non-crystalline InGaZnO₄ formed by cooling at 270 kelvin per picosecond, Zn atom (bonded to 4 O at 1.88 to 2.19 Å), melt-quench model no. 3, without defects
functional: r2SCAN with semicore states
remark: such values missed their lab check; a learned potential made the glass
zinc-67 quadrupolar coupling C_Q: -23.1 MHz